Calculated properties

1. hexagonal Ru (P6_3/mmc), randomly distributed substitutional Hf on Ru sites, 12.0 per 100 lattice sites, atoms at rest, averaged over directions: PBEsol + Kubo-Greenwood residual (zero-temperature) resistivity 53.3 μΩ cm, ratio of residual resistivity ρ_0 to defect content 4.4 μΩ cm per % of sites
2. cubic W (Im-3m), randomly distributed substitutional Ar on W sites, 6.0 per 100 lattice sites, atoms at rest, averaged over directions: r2SCAN + Kubo-Greenwood on PBEsol geometries (remark: spin-orbit coupling, which is left out, would probably raise it) residual (zero-temperature) resistivity 78.4 μΩ cm, ratio of residual resistivity ρ_0 to defect content 13 μΩ cm per % of sites
3. cubic CoSi2 (Fm-3m), randomly distributed substitutional F on Co sites, 2.9 per 100 lattice sites, or 9% of the Co sites, atoms at rest, averaged over directions: PBEsol + Kubo-Greenwood (remark: many defects may have changed form on relaxing; not fully relaxed) residual (zero-temperature) resistivity 71.3 μΩ cm, ratio of residual resistivity ρ_0 to defect content 25 μΩ cm per % of sites
4. tetragonal CuAl2 (I4/mcm), randomly distributed substitutional Ag on Al sites, 11.9 per 100 lattice sites, or 18% of the Al sites, atoms at rest, averaged over directions: PBEsol + Kubo-Greenwood residual (zero-temperature) resistivity 28.5 μΩ cm, ratio of residual resistivity ρ_0 to defect content 2.4 μΩ cm per % of sites
5. cubic Mo (Im-3m), randomly distributed substitutional Cl on Mo sites, 12.0 per 100 lattice sites, atoms at rest, averaged over directions: r2SCAN + Kubo-Greenwood on PBEsol geometries (remark: many defects may have changed form on relaxing) residual (zero-temperature) resistivity 92.7 μΩ cm, ratio of residual resistivity ρ_0 to defect content 7.7 μΩ cm per % of sites
6. NiAl (Pm-3m), randomly placed P atoms on Al sites, 11.8 per 100 lattice sites, or 24% of the Al sites, atoms at rest, averaged over directions: PBEsol + Kubo-Greenwood (remark: many defects may have changed form on relaxing; not fully relaxed) residual (zero-temperature) resistivity 67.7 μΩ cm, ratio of residual resistivity ρ_0 to defect content 5.7 μΩ cm per % of sites
7. cubic Rh (Fm-3m), randomly distributed substitutional Mg on Rh sites, 5.8 per 100 lattice sites, atoms at rest, averaged over directions: PBEsol + Kubo-Greenwood residual (zero-temperature) resistivity 19.2 μΩ cm, ratio of residual resistivity ρ_0 to defect content 3.3 μΩ cm per % of sites
8. cubic Ir (Fm-3m), randomly distributed substitutional Zn on Ir sites, 12.0 per 100 lattice sites, atoms at rest, averaged over directions: PBEsol + Kubo-Greenwood residual (zero-temperature) resistivity 48.7 μΩ cm, ratio of residual resistivity ρ_0 to defect content 4.1 μΩ cm per % of sites